First-principles data

Q: What does r2SCAN+rVV10 give for Gd-doped polar orthorhombic Hf<sub>0.5</sub>Zr<sub>0.5</sub>O<sub>2</sub> (Pca2₁) with Gd on 6.25% of cation sites and charge-compensating vacancies on 1.56% of O sites ((111) epitaxial film, biaxial strain of +3%, alloy modelled by one Hf<sub>15</sub>Zr<sub>15</sub>Gd<sub>2</sub>O<sub>63</sub> SQS, spatially uniform switching via a tetragonal structure) (remark: 4f levels left out)?
A: The volume per cation site (at the transition state) is 34.73 Å³ and the calculated band gap (at the transition state) is 3.94 eV.

Task: estimate the r2SCAN+rVV10 result for non-polar orthorhombic HfO<sub>2</sub> (space group Pbcn) doped with 6.25 cat.% Dy and charge-balanced by oxygen vacancies on 1.56% of oxygen sites (zero stress, one Hf<sub>30</sub>Dy<sub>2</sub>O<sub>63</sub> special quasirandom structure (SQS)).
Answer: volume per cation site 36.37 Å³